DFT results

1. GaMgNi4 (P-6m2, hexagonal), 10 GPa: DFT-PBE theoretical band-gap energy 0.0 eV
2. Ge5Si2C (P3m1, trigonal), under biaxial strain of +1% in the (0001) plane: DFT (r2SCAN) theoretical band-gap energy 0.0 eV
3. ordered W0.5Mo0.5Se2, two-dimensional (2D) nanosheet, under an in-plane biaxial strain of +2%: DFT-PBEsol theoretical band-gap energy 1.4 eV
4. NbTaLi2O6 (R3, rhombohedral), ordering with R3 symmetry, 77% of pairs unlike: HSE06@PBE theoretical band-gap energy 5.0 eV